Simulation summary

Task: estimate the rev-vdW-DF2 result for the band of the C-C stretch of CH bonded to two C and Hf (mixed with the skeletal bend at Hf bonded to five C, two N and O; the lower in wavenumber of 2 such; one mode per cell) at the reacting site before the step O-H* + O-Hf(C5H5)(NMe2)2* → (O)2Hf(C5H5)(NMe2)* + HNMe2 (earlier: HfCp(NMe2)3 binds at O-H and loses NMe2 as HNMe2) on amorphous SiO2 with 4.1 OH/nm² (lateral cell size 1.5 nm²) (remark: one small patch, and a learned potential made the glass).
Answer: mean bond length ⟨r⟩ of the stretching bonds 1.421 Å

Q: What does LDA give for Zn-doped tetragonal (P42/nmc) ZrO2 with Zn on 3.12% of cation sites and compensating vacancies on 1.56% of O sites (-2% biaxial strain relative to the polar phase's (111) plane, lowest-energy orientation for this phase, one Zr31ZnO63 SQS cell) (remark: not checked against measurements)?
A: The one third of the trace of the optical dielectric tensor is 5.54.

Task: estimate the HSE06 ΔSCF on r²SCAN+rVV10 geometries result for a surface Ga atom (bonded to 4 O, and to O of the adsorbate; 2.2 Å below the adsorbate-free surface's top heavy atom) beside intact adsorbed RuO4 on bare amorphous InGaZnO4 (coverage 0.86 per nm²) (remark: its lab check passed, but had no case like this; one small patch, and a learned potential made the glass).
Answer: Ga 2p3/2 chemical shift referenced to the substrate's own Ga 2p3/2 line 0.65 eV

Task: estimate the r²SCAN result for a substitutional palladium impurity at the gallium site in hexagonal gallium nitride (ground-state structure at each charge state q) (remark: not checked against measurements).
Answer: lowest principal value of the force dipole tensor at defect charge q = +1, Fermi level at the top of the valence band (positive when it dilates the crystal) 0.2 eV, intermediate principal double-force moment of the defect (elastic dipole, positive = expansive), charge +1, Fermi level at the top of the valence band 9.4 eV and maximum eigenvalue of the elastic dipole tensor P_ij for q = +1 and E_F = E_VBM (positive = expansive) 9.4 eV

Q: What does r²SCAN on r²SCAN+rVV10 geometries give for one triplet O2 molecule in SiCO glass without hydrogen (carbon content 9 at.%, represented by Si42C10O64) (site: one cell's bottleneck, ring: 10 Si, 1 C, 9 O, center to nearest atom of undisturbed glass: 2.35 Å, shortest contact: O–O 2.49 Å) (remark: not checked against measurements; the glass is a bond-switching model; the search can miss sites where the gas takes an electron or reacts)?
A: The permeation energy barrier ΔE_perm (top of the easiest pathway through the glass, with the free gas as zero) is 0.54 eV and the bottleneck energy of the easiest diffusion path through the glass, relative to the most stable site is 0.64 eV.

Q: What does DD-r²SCAN give for a substitutional mercury impurity at the silicon site in 4H-silicon carbide [P6_3mc, hexagonal] (Si_h site, net magnetic moment 2 μB when the charge is 0 and 1 μB when it is -1)?
A: The generalized coordinate change ΔQ, charge states 0/-1 is 1.23 amu^½ Å and the maximum displacement of any atom between the q = 0 and q = -1 geometries is 0.07 Å.

Q: What does HSE give for a substitutional tantalum impurity at the hafnium site in hafnium oxide [Pca2_1, orthorhombic]?
A: The shortest Ta–O bond length, q = +1 is 1.92 Å, the distance of the Ta atom from the lattice site, charge +1 is 0.02 Å, the shortest Ta–O bond length, q = 0 is 2.01 Å, the distance of the Ta atom from the lattice site, charge 0 is 0.03 Å, the shortest Ta–O bond length, q = -1 is 2.11 Å and the distance of the Ta atom from the lattice site, charge -1 is 0.06 Å.

Q: What does PBEsol on r²SCAN geometries give for P_Ta in a-Ta36Si14N50 (average over sites) (remark: not checked against measurements; a learned potential made the glass; only 1 site gave a value)?
A: The E_sub with μ_P and μ_Ta set to the bulk elements is 1.75 eV.

Task: estimate the r²SCAN on r²SCAN+rVV10 geometries result for the reaction Ta-O + H2O → Ta-OH + H-O of one molecule with one Ta-O bond in a-Ta2O5 (mean from a sample of 3 typical bonds) (remark: the same calculation in r2SCAN+rVV10 missed its lab check on reaction energies; a learned potential made the glass; the search is unsure in glasses with a metal; at some sites the attacked bond doesn't fully break).
Answer: ΔE_rxn (vs. free molecule + empty glass, negative = favourable) 0.35 eV

Task: estimate the r²SCAN + T-matrix and Boltzmann transport result for V on Al's site in wurtzite AlN [P63mc] (charge +2, no free-carrier scattering, averaged over directions) (remark: this method missed its lab check on dopants that give free carriers; the defect's scattering is probably a little low).
Answer: phonon thermal conductivity at 300 K and a defect density of 1 × 10¹⁷ cm⁻³ 344 W/(m·K), phonon thermal conductivity at 300 K and a defect density of 1 × 10¹⁸ cm⁻³ 342 W/(m·K), κ_ph (T = 300 K, n_def = 1 × 10¹⁹ cm⁻³) 319 W/(m·K), lattice thermal conductivity at 300 K for a defect concentration of 1 × 10²⁰ cm⁻³ 213 W/(m·K) and κ_ph (T = 300 K, n_def = 1 × 10²¹ cm⁻³) 87.4 W/(m·K)

Task: estimate the r²SCAN+rVV10 result for wz-Al0.67Sc0.33N with a cation-site La concentration of 8.33% (zero stress, single Al28Sc16La4N48 SQS, monodomain state).
Answer: clamped-ion piezoelectric coefficient e33 -0.56 C/m², internal-strain contribution to the piezoelectric constant e33 2.96 C/m² and clamped-ion elastic modulus C33 348 GPa

Q: What does r²SCAN+rVV10 give for the reaction AsCl3(g) → AsCl2* + Cl* (dissociative adsorption) at two bonded surface atoms (bare Ge and bare Ge) on H-terminated Ge(110) except at the reaction site (1.36 nm² slab cell) (remark: this method missed its lab check on barriers)?
A: The activation barrier relative to the adsorbed state is 0.08 eV, the TS energy vs. separated reactants is -0.48 eV, the energy barrier of the reverse step is 1.66 eV and the overall reaction barrier, maximum energy rise from any state to a subsequent state is 0.08 eV.

Task: estimate the LAK with a full core hole on r²SCAN geometries result for an O atom (of a hydroxyl; neighbours Ga at 1.91 Å (which has 5 O), Ga at 1.95 Å (5 O); H at 0.978 Å; 0.98 Å from the defect) at interstitial H (charge +1; as a hydroxyl; nearest metals Ga at 2.4 Å, In at 2.5 Å, Ga at 2.5 Å, In at 2.6 Å and In at 3.3 Å) in a-In-Ga-O (cation ratio In:Ga = 3:1) (remark: such values missed their lab check; a learned potential made the glass).
Answer: O K-edge absorption onset shift relative to the same atom without the defect 2.12 eV and O K-edge XANES centroid shift (same atom, with defect minus without) 1.16 eV

Task: estimate the r²SCAN+rVV10 result for the polar Pca2₁ phase of HfO2 with 6.25 cat.% La and compensating vacancies on 1.56% of O sites (biaxially strained (+2%) (001) film, one Hf30La2O63 special quasi-random supercell, monodomain state, direction 1 the long axis and direction 3 the polar axis, with P measured from fluorite) (remark: not checked against measurements).
Answer: out-of-plane d33,f of a substrate-clamped film -6.29 pm/V

Q: What does r²SCAN give for a Zn atom (neighbours O at 1.92, 1.98 and 2.00 Å; H at 1.68 Å; nearest metal In at 2.79 Å; 1.68 Å from the defect) at interstitial H (charge -1; as H on metal; nearest metals Zn at 1.7 Å, In at 1.9 Å, Zn at 2.5 Å, Ga at 3.0 Å and In at 3.1 Å) in amorphous mixed oxide of indium, gallium and zinc in the atomic proportions 3:1:1 (remark: such values missed their lab check; a learned potential made the glass; usually not the lowest form at this charge; the sign means little, as η is near 1)?
A: The C_Q(⁶⁷Zn) is 12.6 MHz and the quadrupolar asymmetry is 0.96.

Q: What does r²SCAN+rVV10 give for Mg-doped tetragonal (P42/nmc) ZrO2 with Mg on 6.25% of cation sites and compensating vacancies on 3.12% of O sites (-2% biaxial strain relative to the polar phase's (001) plane, lowest-energy orientation for this phase, one Zr30Mg2O62 SQS cell) (remark: this method missed its lab check)?
A: The ⟨ε^S⟩, static relative permittivity is 40.1, the through-thickness static dielectric constant κ at constant strain, for a film with its fourfold axis along the normal is 20.4, the lowest principal static dielectric constant at constant strain is 20.3, the intermediate principal component of the static permittivity tensor (clamped) is 42.8 and the maximum principal value of the clamped static dielectric tensor (constant strain) is 57.2.

Q: What does r²SCAN+rVV10 give for SiMe4 adsorbed on β-Si3N4(0001) with 6.0 OH and 6.0 NH per nm² (coverage 0.67 per nm², intact) (remark: not checked against measurements; the surface is metastable, as it has a lower form)?
A: The adsorption energy (negative if bound) is -0.38 eV.

Task: estimate the RPBE//rev-vdW-DF2 result for the reaction Ti(CH3CH(CH3)O)* + H* → Ti* + CH3CH(CH3)OH* on Al-terminated γ-TiAl(110) (remark: the saddle is only one stage's, and another may be higher; DFT didn't follow the whole path).
Answer: E_act vs. separately adsorbed reactants 1.88 eV

Task: estimate the r²SCAN+rVV10 result for a 5-atom Ru cluster on bare TiN(100) (lowest form found, unreacted with the surface) (remark: this method missed its lab check).
Answer: energy gain per atom on clustering of isolated adatoms (positive if clustering is favourable) 1.17 eV, ΔE for detaching one adatom to infinite separation on the surface 2.16 eV, energy per atom relative to the bulk metal 1.85 eV, cohesive energy per atom of the adsorbed cluster, including its bonding to the surface, vs. free atoms (positive = bound) 4.82 eV and binding energy relative to separate adsorbed clusters of 3 and 2 atoms (positive if bound) 2.55 eV

Q: What does RPBE on rescaled r²SCAN geometries give for one oxygen atom captured by a single vacancy in copper [Fm-3m, cubic] (O coordinated by 4 Cu) (remark: not checked against measurements)?
A: The vacancy trapping energy of interstitial oxygen neglecting zero-point energy (positive when trapping is favorable) is 0.78 eV and the O–vacancy binding energy (relative to interstitial O, positive for attraction, with r2SCAN ZPE correction) is 0.81 eV.

Q: What does ωB97M-V/SMD//B3LYP-D4 give for the first intermediate in the aqueous cleavage of the Si-O bond of Si(OH)2F-OSiH3 (a cluster model of SiO2) by HF with HCl (3 further explicit waters, etchant at 1 mol/L, its parts already together, associative path; at this point: adduct)?
A: The Si(central)–O(leaving) Wiberg index is 0.70, the IAO net charge q(Si) of the central atom is 1.97 e and the IAO atomic charge on the departing O atom is -1.02 e.

Task: estimate the LAK + defect scattering theory result for an aluminum interstitial in Os2Al3 [I4/mmm, tetragonal] (remark: not checked against measurements; may not be converged with the cell's size; a host atom left its site as it relaxed; spin-orbit coupling would change it).
Answer: orientationally averaged specific residual resistivity (dilute limit) 40.8 μΩ cm per at.%

Q: What does r²SCAN+rVV10//rev-vdW-DF2 give for an adlayer of MoCp on Mo(110) (simulation cell of 1.12 nm² in the surface plane) (remark: not checked against measurements)?
A: The average formation energy per adsorbate with respect to solid Mo, CH4 gas and H2 gas, 0.9 adsorbates/nm² is 5.57 eV, the average formation energy per adsorbate with respect to solid Mo, CH4 gas and H2 gas, 2.7 adsorbates/nm² is 4.92 eV, the average formation energy per adsorbate with respect to solid Mo, CH4 gas and H2 gas, 3.6 adsorbates/nm² is 5.06 eV and the average formation energy per adsorbate with respect to solid Mo, CH4 gas and H2 gas, 4.5 adsorbates/nm² is 5.49 eV.

Task: estimate the a collision-limit estimate on CCSD(T)//PBE0-D3(BJ) result for the gas-phase reaction SiMe2(NH2)2 → SiMe2(NH2) + NH2 (remark: not checked against measurements).
Answer: log10 of the upper-bound first-order rate constant (s⁻¹) in the high-pressure limit at 200 °C -31.7, log10 of the upper-bound first-order rate constant (s⁻¹) in the high-pressure limit at 300 °C -22.9 and log10 of the upper-bound first-order rate constant (s⁻¹) in the high-pressure limit at 400 °C -16.8

Task: estimate the r²SCAN+rVV10 result for one K atom on free-standing pristine monolayer 1T-SnS2 (where it lands) (remark: the spin state depends on the k-mesh).
Answer: atomic moment of potassium by Hirshfeld analysis 0.01 μB and M_tot 1 μB

Task: estimate the HSE result for Se on Si's site next to a vacancy of Si in diamond cubic Si [Fd-3m] (charge -1, spin 1/2, about Cs symmetry, nucleus: Si with 4 Si at 2.37 to 2.43 Å, 2.43 Å from the atom with the most spin, mean of 2 alike) (remark: sensitive to the k-mesh; rough, as it's sensitive to the k-mesh; the isotropic part lacks core polarization).
Answer: weakest principal silicon-29 hyperfine coupling -51.2 MHz, ²⁹Si hyperfine parameter A_2 (principal values ordered by magnitude) -53.7 MHz and silicon-29 hyperfine interaction along the principal axis of strongest coupling -70.4 MHz

Task: estimate the LAK on r²SCAN geometries result for a Zn atom (neighbours O at 1.99, 1.99, 1.99 and 2.01 Å; nearest metal Zn at 2.86 Å; 3.8 Å from the defect) at an O vacancy (charge +1; the missing O was bonded to 2 Ga and 1 Zn; nearest metals Ga at 1.6 Å, Ga at 1.9 Å, Zn at 2.1 Å, Zn at 3.8 Å and Ga at 3.8 Å) in amorphous mixed oxide of indium, gallium and zinc in the atomic proportions 1:3:2 (remark: a learned potential made the glass; this form is never the stable one in HSE06).
Answer: s-orbital spin population in the atom's PAW sphere 0.004 electrons, p-electron spin moment of the atom within its PAW sphere 0.005 electrons and d-orbital spin population in the atom's PAW sphere 0.003 electrons

Task: estimate the HSE06 on r²SCAN+rVV10 geometries result for an unsupported 3-cation-layer Hf0.5Zr0.5O2 (001) slab cleaved from the monoclinic P21/c phase (Hf/Zr/Hf/Zr plane sequence, bare faces) (remark: not checked against measurements; it may have no barrier to the lower form; only metastable; the k-mesh can miss a band edge).
Answer: ionisation energy on the higher-vacuum-level side 8.09 eV, ionisation energy I measured to the lower of the slab's two vacuum levels 7.80 eV, electron affinity (E_vac − E_C), higher-E_vac face 3.00 eV, E_EA on the low-vacuum-level side of the slab 2.72 eV and calculated band-gap energy (counting any surface states) 5.08 eV

Q: What does r²SCAN give for interstitial H in monoclinic ZrO2 [P21/c] (charge +1)?
A: The O Bader charge (one atom, 1.0 Å from the defect center) is -1.34 e, the O Bader charge (one atom, 1.9 Å from the defect center) is -1.32 e, the O Bader charge (one atom, 2.3 Å from the defect center) is -1.36 e, the Zr Bader charge (one atom, 2.4 Å from the defect center) is 2.65 e, the O Bader charge (one atom, 2.5 Å from the defect center) is -1.36 e and the Zr Bader charge (one atom, 2.6 Å from the defect center) is 2.66 e.

Task: estimate the DD-RSH-CAM result for a substitutional sodium impurity at the boron site in zinc-blende boron phosphide [F-43m, cubic] (remark: not converged with the cell's size).
Answer: (0/+) charge transition level above the VBM 0.58 eV, (0/+) charge transition level below the CBM 1.37 eV, (-/0) charge transition level above the VBM 1.38 eV and (-/0) charge transition level below the CBM 0.57 eV

Q: What does rev-vdW-DF2 give for a layer of OH adsorbates on the mixed Sc–Si termination of ScSi(010) (axis convention c < a < b) (simulation cell of 1.16 nm² in the surface plane) (remark: not checked against measurements; lies above a mixture of thinner and denser layers in rev-vdW-DF2)?
A: The ΔE_f per adsorbate at 5.2 nm^-2 vs. H2O(g) and H2(g), mean is -1.69 eV.

Task: estimate the harmonic transition-state theory on rev-vdW-DF2 result for the Langmuir–Hinshelwood reaction between MoO(NH)Cl3* and H* giving MoO(NH)Cl2* and HCl* on Mo/N-terminated beta-Mo2N(001) (remark: this method missed its lab check on barriers; a much lower path may exist; only an estimate, as no saddle converged).
Answer: common logarithm of the rate constant of the forward reaction in s⁻¹ per site, at 200 °C and unit coverages -5.7, common logarithm of the rate constant of the forward reaction in s⁻¹ per site, at 300 °C and unit coverages -2.3 and common logarithm of the rate constant of the forward reaction in s⁻¹ per site, at 400 °C and unit coverages 0.1